DFT results

Task: estimate the HSE06 on r2SCAN geometries result for a Zn atom (bonded to 4 O and 1 H; to 4 O without the defect; 2.09 Å from the defect) at an O vacancy holding one H (charge -1; as H on metal; the missing O was bonded to 1 In and 2 Zn; nearest metals Zn at 1.2 Å, In at 1.8 Å, Zn at 2.0 Å, Zn at 3.2 Å and Zn at 3.3 Å) in a-InGaZnO (In:Ga:Zn = 2:1:3) (remark: such values missed their lab check; a learned potential made the glass; it may ionize in a larger cell; metals trap two of the electrons, and in HSE06 such forms are almost never as stable as charge +1).
Answer: quadrupole coupling C_Q of ⁶⁷Zn -20.7 MHz

Task: estimate the r²SCAN result for a Zn atom (neighbours O at 1.95, 1.96 and 2.04 Å; H at 1.68 Å; nearest metal Zn at 2.97 Å; 1.68 Å from the defect) at an O vacancy holding two H (charge +2; as one H on metal and a hydroxyl; the missing O was bonded to 2 In and 2 Zn; nearest metals Zn at 1.8 Å, In at 2.4 Å, In at 2.4 Å, Zn at 2.8 Å and Zn at 3.6 Å) in amorphous In-Zn oxide (In:Zn = 1:5) (remark: such values missed their lab check; a learned potential made the glass).
Answer: quadrupole coupling C_Q of ⁶⁷Zn 15.3 MHz and field-gradient asymmetry η 0.52